First-principles data

crystal & system & functional & remark & result \\
\hline
gaseous Mo(Me-amd)⁺ & quintet, cation of: (N,N'-dimethylacetamidinato)molybdenum & ωB97X-D3(BJ) & - & Mo-N distance (center to ligand) 2.040 Å; N-Mo-N angle 65 degrees \\
vapor-phase elimination of atomic N from NCO to give CO & parent molecule: the neutral radical of the isocyanato ligand & CCSD(T)//ωB97X-D3(BJ) & not checked against measurements & bond dissociation energy at 0 K 2.24 eV \\
diamond cubic Si & silicon-vacancy-assisted migration of silicon-site gallium, path: the lowest for long-range travel, charge 0 & DFT-PBEsol & the same calculation in r2SCAN missed its lab check & migration volume (positive if pressure raises the barrier) -8.6 Å³; slope of the migration barrier with tensile biaxial strain in the (001) plane (minimum over orientations) 32 meV/%; slope of the migration barrier with tensile biaxial strain in the (001) plane (maximum over orientations) 111 meV/%; slope of the migration barrier with tensile strain under uniaxial stress along [110] (minimum over orientations) -36 meV/%; slope of the migration barrier with tensile strain under uniaxial stress along [110] (maximum over orientations) 66 meV/% \\
bare, unpassivated (100) MgO & surface O atom (bonded to 5 Mg, and to Ga of the adsorbate; 0.2 Å above the adsorbate-free surface's top heavy atom) beside intact adsorbed GaMe3, adsorbate coverage of 0.71 per nm² & PBEsol ΔSCF on r²SCAN+rVV10 geometries & its lab check passed, but had no case like this & core-level O 1s binding energy (from the vacuum level of the adsorbate-free surface, calibrated to one measured line) 534.57 eV; core-level O 1s binding-energy shift (relative to the substrate's own line) 0.53 eV \\
gaseous SiHMeCl2⁺ & doublet, cation of: dichloro(methyl)silane & ωB97X-D3(BJ) & - & Cl-Si-H angle 117 degrees \\
bare Mo(110) slab & C atom (in C4H9S; bonded to 2 H and 2 C; the higher in binding energy of 2 such) of reacted BuSH (split into C4H9S (on Mo) and H (on Mo)), adsorbate coverage of 0.89 per nm² & r²SCAN ΔSCF on r²SCAN+rVV10 geometries & not checked against measurements; other products may be lower & core-level C 1s binding-energy shift (relative to C bonded to 2 H and 2 C in gaseous BuSH, 1.52 and 1.53 Å from its heavy neighbours, after adding the adsorbate-free surface's work function) -0.97 eV; initial-state part of the C 1s shift (relative to C bonded to 2 H and 2 C in gaseous BuSH, 1.52 and 1.53 Å from its heavy neighbours, after adding the adsorbate-free surface's work function) 0.90 eV; final-state (screening) part of the C 1s shift (relative to C bonded to 2 H and 2 C in gaseous BuSH, 1.52 and 1.53 Å from its heavy neighbours, after adding the adsorbate-free surface's work function) -1.87 eV \\
bare W(110) & reaction HfCp(NMe2)3 → Hf(C5H5)(NMe2)2* + NMe2* (HfCp(NMe2)3 = (cyclopentadienyl)tris(dimethylamido)hafnium) at a full inhibitor layer of isopropanol (bound by iPrOH → C3H7O* + ½ H2; 4.0 per nm²), less one molecule per cell,, 1.48 nm² cell, gas at 10 Pa & transition-state theory on optB88-vdW//r²SCAN+rVV10 & not checked against measurements; an unconfirmed saddle; the inhibitors move aside, over an unknown barrier; with estimated vibrations & log10 of the rate constant of the reaction from the adsorbed state in s⁻¹ (250 °C) -16.6 \\
baddeleyite (ZrO$_{2}$) & vacancy–carbon complex (VO–CO), most stable geometry for each charge state & DFT-HSE06 & the supercell may bias an open shell's anisotropy; not checked against measurements & change in formation energy at a hydrostatic volume change of -1.5% (charge -1, Fermi level at the valence band top) 102 meV; change in formation energy at a hydrostatic volume change of +1.5% (charge -1, Fermi level at the valence band top) -72 meV; change in formation energy at -2% biaxial strain in the (001) plane (charge -1, Fermi level at the valence band top) 216 meV; change in formation energy at +2% biaxial strain in the (001) plane (charge -1, Fermi level at the valence band top) -182 meV; change in formation energy at -1% strain under uniaxial stress along [100] (charge -1, Fermi level at the valence band top) 68 meV; change in formation energy at +1% strain under uniaxial stress along [100] (charge -1, Fermi level at the valence band top) -65 meV \\
[Fe(S$_{2}$O$_{3}$)(H$_{2}$O)$_{5}$]⁺ cation in water & octahedral, sextet, ligand bound by 1 S; ligand, in any protonation state: thiosulfate & ωB97M-V/SMD//B3LYP-D4 with no outer waters & - & Wiberg bond order from Fe to the ligand's S 0.74; lowest Wiberg bond order from Fe to water 0.16; highest Wiberg bond order from Fe to water 0.24 \\
a-SiBCN containing 8 at.% H (Si$_{28}$B$_{24}$N$_{54}$C$_{8}$H$_{10}$ cell) & reaction Si-N + H2 → Si-H + H-N of one molecule with one Si-N bond, at one representative 1.77 Å Si–N bond, attacked Si coordinated by 4 N, leaving N by 1 B and 2 Si at 110° and 130° to that bond & r²SCAN+rVV10 & the glass is a bond-switching model; this glass's gap and easiest reactions may be those of defects & computed gap of the cell at Γ (before the molecule comes) 2.67 eV; computed gap of the cell at Γ (with the molecule beside it, before it reacts) 2.69 eV \\
bare Cu(111) slab & Si atom (bonded to 2 H, and to 3 Cu of the surface) of intact adsorbed Si3H8, adsorbate coverage of 1.14 per nm² & RPBE ΔSCF on r²SCAN+rVV10 geometries & not checked against measurements; partly dissociated, with a bond stretched by over 18% & core-level Si 2p3/2 binding-energy shift (relative to Si bonded to 2 H and 2 Si in gaseous Si3H8, after adding the adsorbate-free surface's work function) -1.82 eV \\
combined attack of HF and H$_{3}$O⁺ in water that cleaves the Ti–N bond of the oxidized titanium nitride surface model TiF$_{3}$-NH$_{2}$ & microsolvated by 3 additional H2O, c(preassociated etchant) = 1 mol/L, entering ligand first adds to the metal center & r²SCAN-D4/SMD//B3LYP-D4 & this method missed its lab check; includes the metal's uptake of water; the metal may hold too few waters & Gibbs energy of the reactant complex relative to the separated reactants (25 °C) -96.5 kJ/mol; Gibbs energy of the first transition state relative to the separated reactants (Ti-F forms and H transfer, 25 °C) -65.1 kJ/mol; Gibbs energy of the intermediate relative to the separated reactants (with the bond whole and a new group other than water on the metal, 25 °C) -125.6 kJ/mol; Gibbs energy of the second transition state relative to the separated reactants (Ti-N breaks and H transfer, 25 °C) -66.3 kJ/mol; Gibbs energy of the product complex relative to the separated reactants (25 °C) -172.7 kJ/mol \\